DFT results

Compound, Symmetry, Case, Method, Remark, Result
W5As4, I4/m, -, HSE06, -, density of states within about 0.2 eV of the Fermi level 0.302 states/eV per atom
Ti2WB2, -, "(100)-oriented film, about 9 Å thick, orientation given in the ordered crystal's axes, with scandium in place of the outermost titanium", r2SCAN, -, density of states within about 0.2 eV of the Fermi level 0.576 states/eV per atom
Ca4Mg(101), "I4/m, #87", 11.1 Å thick film, LDA, -, density of states within about 0.2 eV of the Fermi level 1.248 states/eV per atom
VCrMnSi(110), "F-43m, #216", 4.0 Å thick film, PBEsol, doubtful, density of states within about 0.2 eV of the Fermi level 0.932 states/eV per atom; spin polarisation near the Fermi level -2.06 %; largest spin moment on one atom 1.897 μB
Ta3Se4(11-20), "P63/m, #176", 10.0 Å thick film, r2SCAN, -, density of states within about 0.2 eV of the Fermi level 0.452 states/eV per atom
YScSb2(100), "Pmmn, #59", 8.4 Å thick film, PBEsol, -, density of states within about 0.2 eV of the Fermi level 0.325 states/eV per atom
Ir2Co3, "I4/mmm, #139", -, HSE06, -, density of states within about 0.2 eV of the Fermi level 0.419 states/eV per atom; spin polarisation near the Fermi level -2.48 %; largest spin moment on one atom 2.173 μB
La5NiTe2, Pbam, "(010) surface, 6.3 Å film", HSEsol, -, density of states within about 0.2 eV of the Fermi level 0.949 states/eV per atom
LaO (lanthanum monoxide), -, "(110)-oriented film, about 10 Å thick, with lutetium in place of the outermost lanthanum", r2SCAN, -, density of states within about 0.2 eV of the Fermi level 0.595 states/eV per atom
MoCr, -, "(110) film, about 10 Å thick, with W for the outermost Cr", WC, -, density of states within about 0.2 eV of the Fermi level 0.902 states/eV per atom
HfPtPdCu(100), "I-4m2, #119", 5.9 Å thick film, r2SCAN, -, density of states within about 0.2 eV of the Fermi level 0.807 states/eV per atom
Mg4Zn3(0001), "P63/m, #176", 9.2 Å thick film, r2SCAN, -, density of states within about 0.2 eV of the Fermi level 0.332 states/eV per atom
Y2SnN, R-3m, "(11-20) surface, 5.2 Å film", r2SCAN, -, density of states within about 0.2 eV of the Fermi level 0.816 states/eV per atom
FeCo3Pd2(10-10), "P-3m1, #164", 9.0 Å thick film, r2SCAN+rVV10, -, density of states within about 0.2 eV of the Fermi level 0.748 states/eV per atom; spin polarisation near the Fermi level -64.63 %; largest spin moment on one atom 3.030 μB
TaNbW4, P-3m1, "(10-10) surface, 11.7 Å film", HSE06, doubtful, density of states within about 0.2 eV of the Fermi level 0.541 states/eV per atom
TaNi2Al, Fm-3m, "(110) surface, 6.3 Å film", PBEsol, -, density of states within about 0.2 eV of the Fermi level 0.926 states/eV per atom
Au2Al, -, "(001)-oriented film, about 11 Å thick, with zinc in place of the outermost gold", PBEsol, -, density of states within about 0.2 eV of the Fermi level 0.406 states/eV per atom
Ca2LaIr, Pnma, "(100) surface, 3.8 Å film", vdW-DF-cx, -, density of states within about 0.2 eV of the Fermi level 0.682 states/eV per atom
Ti5In, Cmmm, "(100) surface, 8.2 Å film", r2SCAN, -, density of states within about 0.2 eV of the Fermi level 1.403 states/eV per atom
Ta2SnSe4(100), "Imm2, #44", 8.5 Å thick film, vdW-DF2, -, density of states within about 0.2 eV of the Fermi level 0.418 states/eV per atom
Ni2CuIn2(10-10), "P-3m1, #164", 3.6 Å thick film, N12, doubtful, density of states within about 0.2 eV of the Fermi level 0.841 states/eV per atom
AuCu2Zn, "Pmm2, #25", -, HSE12s, -, density of states within about 0.2 eV of the Fermi level 0.235 states/eV per atom; mean Fermi velocity 11.97 10⁵ m/s
YFe4Si2(100), "P42/mnm, #136", 3.5 Å thick film, HISS, -, density of states within about 0.2 eV of the Fermi level 0.259 states/eV per atom; largest spin moment on one atom 3.092 μB
LaYSeS(11-20), "R3m, #160", 12.1 Å thick film, r2SCAN, -, density of states within about 0.2 eV of the Fermi level 0.477 states/eV per atom
NbRu3(0001), "P63/mmc, #194", 6.5 Å thick film, HSEsol, -, density of states within about 0.2 eV of the Fermi level 0.708 states/eV per atom
HfTiN, "P3m1, #156", -, PBEsol, -, density of states within about 0.2 eV of the Fermi level 0.997 states/eV per atom; mean Fermi velocity 2.313 10⁵ m/s; elastic constant C11 347.2 GPa; elastic constant C12 58.22 GPa; elastic constant C13 101.2 GPa; elastic constant C33 352.3 GPa
IrRh4(110), "I4/m, #87", 12.7 Å thick film, LDA, -, density of states within about 0.2 eV of the Fermi level 1.445 states/eV per atom
La4Sn2O, "I4/mmm, #139", -, r2SCAN, -, density of states within about 0.2 eV of the Fermi level 1.148 states/eV per atom
CrCo2Ge Heusler alloy(110), -, 8.0 Å thick film, PBEsol, -, density of states within about 0.2 eV of the Fermi level 1.116 states/eV per atom; spin polarisation near the Fermi level 60.89 %; largest spin moment on one atom 2.597 μB
CsCl-type RhGa(110), -, 10.6 Å thick film, r2SCAN, -, density of states within about 0.2 eV of the Fermi level 0.357 states/eV per atom
Pd2In, C2/m, "(110) surface, 11.1 Å film", PBEsol, -, density of states within about 0.2 eV of the Fermi level 0.390 states/eV per atom
HfTi2Te6, "P-31m, #162", -, r2SCAN+D3(BJ), -, density of states within about 0.2 eV of the Fermi level 0.399 states/eV per atom